{"compound": "the gas-phase protolysis WOCl3F + HCl → WOCl4 + HF", "method": "PW6B95-D3(BJ)//ωB97X-D3(BJ)", "remark": "the same calculation in ωB97M-V missed its lab check on activation energies", "enthalpy of the singlet transition state relative to the separated reactants at 298 K [kJ/mol]": 42.9}
{"compound": "the gas-phase protolysis Al(CH3)3 + PH3 → Al(CH3)2(PH2) + CH4", "method": "PBE0-D3(BJ)//ωB97X-D3(BJ)", "remark": "the same calculation in ωB97M-V missed its lab check on activation energies", "enthalpy of the singlet transition state relative to the separated reactants at 298 K [kJ/mol]": 61.1}
{"compound": "the gas-phase protolysis Ir(acac)3 + HI → Ir(acac)2I + Hacac", "system": "Hacac: acetylacetone (enol), acac: acetylacetonate", "method": "ωB97M-V//ωB97X-D3(BJ)", "remark": "this method missed its lab check on activation energies", "enthalpy of the singlet transition state relative to the separated reactants at 298 K [kJ/mol]": 89.5}
{"compound": "the gas-phase oxidative addition Rh(acac)(cod) + SiH2Cl2 → Rh(SiH2Cl)(acac)(cod)Cl", "system": "acac: acetylacetonate, cod: 1,5-cyclooctadiene", "method": "PW6B95-D3(BJ)//ωB97X-D3(BJ)", "remark": "the same calculation in ωB97M-V missed its lab check on activation energies; a lower saddle may exist", "enthalpy of the singlet transition state relative to the separated reactants at 298 K [kJ/mol]": 56.1}
{"compound": "gas-phase protolysis MoH2Cp2 + HN(CH3)2 → MoH(N(CH3)2)Cp2 + H2", "method": "r2SCAN-D4//ωB97X-D3(BJ)", "remark": "the same calculation in ωB97M-V missed its lab check on activation energies", "enthalpy of the singlet transition state relative to the separated reactants at 298 K [kJ/mol]": 257.6}
{"compound": "gas-phase formation of Ta(CH3)3ClI and HCl from Ta(CH3)3Cl2 and HI by protonolysis", "method": "PBE0-D3(BJ)//ωB97X-D3(BJ)", "remark": "the same calculation in ωB97M-V missed its lab check on activation energies", "enthalpy of the singlet transition state relative to the separated reactants at 298 K [kJ/mol]": 48.3}
{"compound": "gas-phase oxidative addition Rh(hfac)(CO)2 + N2H4 → Rh(hfac)(NH2)2(CO)2", "system": "hfac: hexafluoroacetylacetonate", "method": "r2SCAN-D4//ωB97X-D3(BJ)", "remark": "the same calculation in ωB97M-V missed its lab check on activation energies; spin-contaminated", "enthalpy of the singlet transition state relative to the separated reactants at 298 K [kJ/mol]": 144.4}
{"compound": "gas-phase proton-transfer ligand exchange between VOCl3 and HN(CH3)2 forming VO(N(CH3)2)Cl2 + HCl", "method": "r2SCAN-D4//ωB97X-D3(BJ)", "remark": "the same calculation in ωB97M-V missed its lab check on activation energies", "enthalpy of the singlet transition state relative to the separated reactants at 298 K [kJ/mol]": 19.2}
{"compound": "gas-phase reaction CpIn + N2H4 → In(NH2NH) + C5H6", "method": "ωB97M-V//ωB97X-D3(BJ)", "remark": "this method missed its lab check on activation energies; the saddle lies below the separated products", "enthalpy of the singlet transition state relative to the separated reactants at 298 K [kJ/mol]": 107.6}
{"compound": "gas-phase formation of Ir(OOH)Cl2 and HCl from IrCl3 and H2O2 by protonolysis", "method": "r2SCAN-D4//ωB97X-D3(BJ)", "remark": "the same calculation in ωB97M-V missed its lab check on activation energies; the saddle lies below the separated products; strong spin-orbit coupling is left out", "transition-state enthalpy relative to the separated reactants at 298 K for the triplet pathway [kJ/mol]": -44.7}
{"compound": "gas-phase addition of Si2H6 to MoOCl3 to form Mo(SiH3O)(SiH3)Cl3", "method": "r2SCAN-D4//ωB97X-D3(BJ) (ωB97X-V for some structures)", "remark": "not checked against measurements", "activation enthalpy at 298 K relative to the separated reactants on the doublet surface [kJ/mol]": 73.7}
{"compound": "gas-phase abstraction by F from the nickel complex Ni(tmeda)Cl2, yielding Ni(CH3N(CH3)CH2CHN(CH3)CH3)Cl2 and HF", "system": "tmeda: tetramethylethylenediamine", "method": "r2SCAN-D4//ωB97X-D3(BJ)", "remark": "the same calculation in ωB97M-V missed its lab check on activation energies; spin-contaminated; part of the path wasn't followed, so the barrier may be higher", "activation enthalpy at 298 K relative to the separated reactants on the doublet surface [kJ/mol]": -146.3}
{"compound": "the gas-phase abstraction Ti(N(CH3)2)2Cl2 + CH3 → Ti(N(CH3)2)2Cl + CH3Cl", "method": "ωB97M-V//ωB97X-D3(BJ)", "remark": "this method missed its lab check on activation energies", "activation enthalpy at 298 K relative to the separated reactants on the doublet surface [kJ/mol]": 84.5}
{"compound": "gas-phase protolysis MoO2(acac)2 + HN(CH3)2 → MoO2(N(CH3)2)(acac) + Hacac", "system": "Hacac: acetylacetone (enol), acac: acetylacetonate", "method": "r2SCAN-D4//ωB97X-D3(BJ)", "remark": "the same calculation in ωB97M-V missed its lab check on activation energies; the saddle lies below the separated products", "enthalpy of the singlet transition state relative to the separated reactants at 298 K [kJ/mol]": 8.6}
{"compound": "gas-phase reaction Ir(acac)(cod) + SiH2Cl2 → Ir(SiH2Cl)(acac)(cod)Cl", "system": "acac: acetylacetonate, cod: 1,5-cyclooctadiene", "method": "r2SCAN-D4//ωB97X-D3(BJ)", "remark": "the same calculation in ωB97M-V missed its lab check on activation energies", "enthalpy of the singlet transition state relative to the separated reactants at 298 K [kJ/mol]": 29.2}
{"compound": "the gas-phase protolysis Zr(CH3O)2Cl2 + CH3OH → Zr(CH3O)3Cl + HCl", "method": "PBE0-D3(BJ)//ωB97X-D3(BJ)", "remark": "the same calculation in ωB97M-V missed its lab check on activation energies; the saddle lies below the separated products", "enthalpy of the singlet transition state relative to the separated reactants at 298 K [kJ/mol]": 8.1}
{"compound": "the gas-phase protolysis NiCl2 + HI → NiClI + HCl", "method": "PW6B95-D3(BJ)//ωB97X-D3(BJ)", "remark": "the same calculation in ωB97M-V missed its lab check on activation energies; the saddle lies below the separated products", "transition-state enthalpy relative to the separated reactants at 298 K for the triplet pathway [kJ/mol]": -28.5}
{"compound": "gas-phase abstraction Cu(P(CH3)3)(acac) + OH → Cu(P(CH2)(CH3)2)(acac) + H2O", "system": "acac: acetylacetonate", "method": "r2SCAN-D4//ωB97X-D3(BJ)", "remark": "the same calculation in ωB97M-V missed its lab check on activation energies; the saddle lies below the separated products", "activation enthalpy at 298 K relative to the separated reactants on the doublet surface [kJ/mol]": -100.4}
{"compound": "the gas-phase protolysis Zr(NH2)Cl3 + NH3 → Zr(NH2)2Cl2 + HCl", "method": "ωB97M-V//ωB97X-D3(BJ)", "remark": "this method missed its lab check on activation energies; the saddle lies below the separated products; a lower saddle may exist", "enthalpy of the singlet transition state relative to the separated reactants at 298 K [kJ/mol]": 75.7}
{"compound": "gas-phase protolysis Mo((CH3)3CN)2(N(CH3)2)2 + N2H4 → Mo((CH3)3CN)2(N(CH3)2)(NH2NH) + HN(CH3)2", "method": "PW6B95-D3(BJ)//ωB97X-D3(BJ)", "remark": "the same calculation in ωB97M-V missed its lab check on activation energies", "enthalpy of the singlet transition state relative to the separated reactants at 298 K [kJ/mol]": 41.5}
{"compound": "the gas-phase protolysis Rh(CH2CHCHCH2)Cp + CH3C(O)OH → Rh(CH2CHCHCH2)(CH3C(O)O) + CpH", "method": "PW6B95-D3(BJ)//ωB97X-D3(BJ)", "remark": "the same calculation in ωB97M-V missed its lab check on activation energies", "enthalpy of the singlet transition state relative to the separated reactants at 298 K [kJ/mol]": 121.4}
{"compound": "the gas-phase oxygen transfer Rh(acac)(cod) + N2O → RhO(acac)(cod) + N2", "system": "acac: acetylacetonate, cod: 1,5-cyclooctadiene", "method": "PW6B95-D3(BJ)//ωB97X-D3(BJ)", "remark": "the same calculation in ωB97M-V missed its lab check on activation energies; a far lower saddle may exist", "transition-state enthalpy relative to the separated reactants at 298 K for the triplet pathway [kJ/mol]": 180.1}
{"compound": "gas-phase protolysis Si(CH3)3(N(CH3)2) + CH3C(O)OH → Si(CH3)3(OC(CH3)(O)) + HN(CH3)2", "method": "PW6B95-D3(BJ)//ωB97X-D3(BJ)", "remark": "the same calculation in ωB97M-V missed its lab check on activation energies", "enthalpy of the singlet transition state relative to the separated reactants at 298 K [kJ/mol]": 10.4}
{"compound": "vapor-phase ligand metathesis of TaH3Br2 with SiH4 giving TaH4Br and SiH3Br", "method": "PBE0-D3(BJ)//ωB97X-D3(BJ)", "remark": "not checked against measurements; the saddle lies below the separated products", "enthalpy of the singlet transition state relative to the separated reactants at 298 K [kJ/mol]": 52.0}
{"compound": "the gas-phase protolysis MoCp2Cl2 + HCl → MoCpCl3 + CpH", "method": "ωB97M-V//ωB97X-D3(BJ)", "remark": "this method missed its lab check on activation energies; spin-contaminated; part of the path wasn't followed, so the barrier may be higher", "enthalpy of the singlet transition state relative to the separated reactants at 298 K [kJ/mol]": 139.4}
{"compound": "the gas-phase ligand exchange Cu(P(CH3)3)(acac) + SiH3N(CH3)2 → Cu(N(CH3)2)(P(CH3)3) + SiH3OC(CH3)(CHC(CH3)(O))", "system": "acac: acetylacetonate", "method": "PBE0-D3(BJ)//ωB97X-D3(BJ)", "remark": "not checked against measurements; the saddle lies below the separated products", "enthalpy of the singlet transition state relative to the separated reactants at 298 K [kJ/mol]": 25.5}
{"compound": "gas-phase formation of TiI4 and HF from TiFI3 and HI by protonolysis", "method": "r2SCAN-D4//ωB97X-D3(BJ)", "remark": "the same calculation in ωB97M-V missed its lab check on activation energies", "enthalpy of the singlet transition state relative to the separated reactants at 298 K [kJ/mol]": 59.9}
{"compound": "the gas-phase abstraction Ni(tmeda)Cl2 + NH2 → Ni(CH3N(CH2)CH2CH2N(CH3)CH3)Cl2 + NH3", "system": "tmeda: tetramethylethylenediamine", "method": "ωB97M-V//ωB97X-D3(BJ) (ωB97X-V for some structures)", "remark": "this method missed its lab check on activation energies; spin-contaminated", "activation enthalpy at 298 K relative to the separated reactants on the doublet surface [kJ/mol]": 47.9}
{"compound": "gas-phase ligand exchange Cu(P(CH3)3)(acac) + Zn(C2H5)2 → Cu(P(CH3)3)(C2H5) + Zn(C2H5)(acac)", "system": "acac: acetylacetonate", "method": "r2SCAN-D4//ωB97X-D3(BJ)", "remark": "not checked against measurements; the saddle lies below the separated products; a lower saddle may exist", "enthalpy of the singlet transition state relative to the separated reactants at 298 K [kJ/mol]": -24.7}
{"compound": "gas-phase insertion TaH3Cp2 + SiCl2 → TaH2(SiHCl2)Cp2", "method": "r2SCAN-D4//ωB97X-D3(BJ)", "remark": "the same calculation in ωB97M-V missed its lab check on activation energies", "enthalpy of the singlet transition state relative to the separated reactants at 298 K [kJ/mol]": -64.2}
{"compound": "the gas-phase protolysis SiH2Cl2 + CH3SH → SiHCl2SCH3 + H2", "method": "CCSD(T)//ωB97X-D3(BJ)", "remark": "the same calculation in ωB97M-V missed its lab check on activation energies", "enthalpy of the singlet transition state relative to the separated reactants at 298 K [kJ/mol]": 184.0}
{"compound": "gas-phase formation of W(CH3CH2O)Cl4 and HCl from WCl5 and CH3CH2OH by protonolysis", "method": "PW6B95-D3(BJ)//ωB97X-D3(BJ)", "remark": "the same calculation in ωB97M-V missed its lab check on activation energies; strong spin-orbit coupling is left out", "activation enthalpy at 298 K relative to the separated reactants on the doublet surface [kJ/mol]": -12.1}